Simulation summary

Q: What does DFT (r2SCAN) give for MgRhAuZn [Pmmm]?
A: The resistivity times mean free path along worst axis is 26.1 ×10⁻¹⁶ Ω m².

Task: estimate the DFT (r2SCAN) result for ZrNbAl₂ [P4/mmm].
Answer: resistivity times mean free path along worst axis 11.4 ×10⁻¹⁶ Ω m²

Q: What does DFT (r2SCAN) give for Hf₄AlC₂N [P6₃/mmc]?
A: The resistivity times mean free path along worst axis is 24.5 ×10⁻¹⁶ Ω m².

Task: estimate the DFT (r2SCAN) result for Sc2RuPt3Si4 [P-4m2].
Answer: resistivity times mean free path along worst axis 46.0 ×10⁻¹⁶ Ω m²

Q: What does DFT (r2SCAN) give for Pt₄CuSn [C2/m]?
A: The resistivity times mean free path along worst axis is 11.6 ×10⁻¹⁶ Ω m².

Q: What does DFT (r2SCAN) give for Pd₁₅ZnBi₄ [P4/mmm]?
A: The resistivity times mean free path along worst axis is 38.4 ×10⁻¹⁶ Ω m².

Q: What does DFT (r2SCAN) give for MgZr₂N [R3m]?
A: The resistivity times mean free path along worst axis is 20.6 ×10⁻¹⁶ Ω m².

Task: estimate the DFT (r2SCAN) result for Sc₅NbCo₆ [Immm].
Answer: resistivity times mean free path along worst axis 23.6 ×10⁻¹⁶ Ω m² and spin polarisation of current 39 %

Task: estimate the DFT (r2SCAN) result for NaBaPt2Pb4 [Amm2].
Answer: resistivity times mean free path along worst axis 27.2 ×10⁻¹⁶ Ω m²

Task: estimate the DFT (r2SCAN) result for V₁₂Au₃Si [Pmmm].
Answer: resistivity times mean free path along worst axis 39.3 ×10⁻¹⁶ Ω m²

Q: What does DFT (r2SCAN) give for NiRhSn₂ [Pmc2₁]?
A: The resistivity times mean free path along worst axis is 28.0 ×10⁻¹⁶ Ω m².

Task: estimate the DFT (r2SCAN) result for Sc₂Ir₃Al₉ [Cmcm].
Answer: resistivity times mean free path along worst axis 37.6 ×10⁻¹⁶ Ω m²

Q: What does DFT (r2SCAN) give for Sr₂Ru₂Si₂C [C2/m]?
A: The resistivity times mean free path along worst axis is 53.9 ×10⁻¹⁶ Ω m².

Q: What does DFT (r2SCAN) give for LaEuPt₂Ge₄ [Amm2]?
A: The resistivity times mean free path along worst axis is 43.4 ×10⁻¹⁶ Ω m².

Task: estimate the DFT (r2SCAN) result for Sc8GeP3Se4 [R-3m].
Answer: resistivity times mean free path along worst axis 24.6 ×10⁻¹⁶ Ω m²

Q: What does DFT (r2SCAN) give for La₂TiPt₃Si₄ [P4̄m2]?
A: The resistivity times mean free path along worst axis is 171 ×10⁻¹⁶ Ω m².